With HISS, we obtain for an extra F atom at the dangling bond of a C atom bound to three Si atoms in the vicinity of the SiO2/4H-SiC(11-20) interface (site 0.9 Å into 4H-SiC from slab interface 1) (remark: one site in one model; the site was built around H, so may be tight; a lower structure may be missing; not checked against measurements) a passivation reaction energy (negative if exothermic) exchanging atoms with F2 molecules (Fermi level at mid-gap of 4H-SiC) of -2.96 eV and a passivation reaction energy (negative if exothermic) from HF, releasing 1/2 H2 (Fermi level at mid-gap of 4H-SiC) of 0.08 eV.

Calculations on an O atom (bonded to 1 In and 3 Zn; 3.47 Å from the defect) at interstitial H (charge -1; as a hydroxyl; nearest metals Zn at 2.4 Å, Zn at 2.5 Å, In at 2.6 Å, In at 2.6 Å and In at 2.8 Å) in amorphous In-Zn oxide (In:Zn = 1:2) with r2SCAN (remark: such values missed their lab check; a learned potential made the glass; it may ionize in a larger cell; metals trap two of the electrons, and in HSE06 such forms are almost never as stable as charge +1; includes a lasting rearrangement of the glass) yield a quadrupole coupling C_Q of ¹⁷O of -3.03 MHz and a field-gradient asymmetry η of 0.48.

With rev-vdW-DF2//r²SCAN+rVV10, we obtain for the reaction [C3H8N]* + HfCp(NMe2)3 → NMe2* + [C3H8N]Hf(C5H5)(NMe2)2* (HfCp(NMe2)3 = (cyclopentadienyl)tris(dimethylamido)hafnium) at a full inhibitor layer of trimethylamine (bound by NMe3 → C3H8N* + ½ H2; 3.2 per nm²), less one molecule per cell, on clean ruthenium (0001) surface (surface cell area 1.57 nm²) (remark: not checked against measurements; a product has no bond to the surface, and might desorb) a reaction energy (from the separated reactants to the adsorbed products) of 0.06 eV.

Calculations on the gas-phase dissociation LaH(OMe)2 → LaH(OMe) + OCH3 with PBE0-D3(BJ)//ωB97X-D3(BJ) (remark: not checked against measurements) yield a bond dissociation energy at 0 K of 4.55 eV.

Calculations on O atoms dispersed at random in the lattice interstices of Al in Fm-3m, cubic (concentration of 5.8 per 100 host sites) with r²SCAN on PBEsol geometries yield a density of states at the Fermi level of 0.34 states/(eV atom).

With a mean-field microkinetic model on RPBE//rev-vdW-DF2 (worse than guessing on published processes), we obtain for the Rh(CH2CHCH2)(CO)2/SiH2I2 thermal ALD process for RhSi on Si-terminated RhSi(011) (MnP type, b < a < c setting) (doses: 10 Pa for 2 s then 100 Pa for 10 s, with 5 s purges) (remark: this model missed its lab check; growth from the precursor alone may be false; the model has no sink for the precursor's carbon, so any that stays limits growth; no growth of RhSi, with solid C favoured; that may be false, as this functional puts deposition too far uphill; not yet steady) a net Rh growth per cycle (100 °C) of 0.014 atoms/nm² and a net Si growth per cycle (100 °C) of 0.0073 atoms/nm².

With ωB97M-V/C-PCM//B3LYP-D4 with no outer waters, we obtain for the aqueous half-reaction [Sb(OH)4(H2O)2]⁺ + 2 H⁺ + 2 e⁻ ⇌ [Sb(OH)2(H2O)2]⁺ + 2 H2O (remark: the same calculation in ωB97M-V/SMD missed its lab check) a standard reduction potential vs SHE of 0.82 V.

With r2SCAN, we obtain for the v(O)-H(i) associate in rutile (TiO2) (charge +1, C2v symmetry, atom: the defect's H, with 3 Ti and 1 O as neighbours) (remark: the perfect host has unstable modes in r2SCAN; the H fills the vacancy) an on-site force constant (stiffest axis, with all other atoms held) of 4.79 eV/Å², an on-site force constant (middle axis, with all other atoms held) of 3.53 eV/Å², an on-site force constant (softest axis, with all other atoms held) of 2.28 eV/Å² and a harmonic zero-point energy with H less that with D of 52 meV.

Calculations on the gas-phase dissociation SiH3(OEt)⁺ → SiH3⁺ + OEt with ωB97M-V//ωB97X-D3(BJ) (remark: not checked against measurements; a structure keeps a stray imaginary mode) yield a dissociation energy at 0 K of 2.75 eV.

Calculations on an O atom (bonded to 1 In and 3 Zn at 1.92 to 2.14 Å) in amorphous 5:1:6 indium-gallium-zinc oxide (non-defective cell, melt-quench realization 2) with LAK on r²SCAN geometries (remark: such values missed their lab check; a learned potential made the glass) yield a quadrupole coupling C_Q of ¹⁷O of -3.08 MHz.

With PBEsol ΔSCF on r²SCAN+rVV10 geometries, we obtain for a surface Ir atom (bonded to 9 Ir, and to C of the adsorbate; 0.2 Å above the adsorbate-free surface's top heavy atom) beside intact adsorbed MgCp2 on adsorbate-free Ir(111) (adsorbed at an areal density of 0.98/nm²) (remark: its lab check passed, but had no case like this; partly dissociated, with a bond stretched by over 18%) a core-level Ir 4f7/2 binding energy (from the Fermi level, calibrated to one measured line) of 60.52 eV and a core-level Ir 4f7/2 binding-energy shift (relative to the substrate's own line) of -0.29 eV.

Calculations on H interstitial in an amorphous In-Zn mixed oxide (In:Zn = 1:1 by moles of metal) with DD-PBE0 (remark: a learned potential made the glass; not checked against measurements; some of its traps are shallow in r2SCAN, and may ionise in a larger cell) yield a standard deviation over sites of the energy as a hydroxyl beside two trapped electrons less that as a hydride (charge -1) of 0.54 eV.

With rev-vdW-DF2, we obtain for C2H2 adsorbed on Rh(211) (remark: this method missed its lab check) an adsorption energy (negative if bound) of -3.15 eV and a formation energy (against CH4(g) and H2(g)) of 1.35 eV.

With optB88-vdW//r²SCAN+rVV10, we obtain for tetrakis(dimethylamido)hafnium adsorbed on a full inhibitor layer of trimethylamine (bound by NMe3 → C3H8N* + ½ H2; 3.4 per nm²) on bare W(110) (1.48 nm² cell) (remark: not checked against measurements) a molecular adsorption energy (negative if bound) of -0.86 eV.

With HSE06, we obtain for Y on Hf's site in HfSiO4 in I41/amd (in its lowest form at each charge) (remark: the supercell may bias an open shell's anisotropy; not checked against measurements) a lowest principal value of the elastic dipole (positive if it expands the crystal) (charge 0) of 12.1 eV, a middle principal value of the elastic dipole (positive if it expands the crystal) (charge 0) of 14.5 eV and a highest principal value of the elastic dipole (positive if it expands the crystal) (charge 0) of 17.7 eV.

Calculations on an O atom (bonded to 3 Hf at 2.02 to 2.52 Å; 1.5 Å into the amorphous HfO2 from the interface) in a stack of HfO2 on Ga-terminated GaAs(001) with PBEsol ΔSCF on HSE06 geometries (remark: atoms' shifts narrowly missed their lab check; one small model of the interface) yield a core-level O 1s binding-energy shift (relative to the mean line inside the amorphous HfO2) of -0.26 eV, an initial-state part of the O 1s shift (relative to the mean line inside the amorphous HfO2) of 0.06 eV and a final-state (screening) part of the O 1s shift (relative to the mean line inside the amorphous HfO2) of -0.32 eV.